First-principles data

low quartz (silica), rhenium substitutional on silicon (Re_Si), charge +2, spin 1/2, about C2 symmetry, nucleus: Re with 4 O at 1.77 Å, part of the defect and with the most spin by DD-PBE0 on HSE06 geometries (remark: transition-metal guests' couplings missed their lab check; the orbital term is left out, and may be large) -> anisotropic ¹⁸⁷Re hyperfine constant b (A∥ = a + 2b) 188 MHz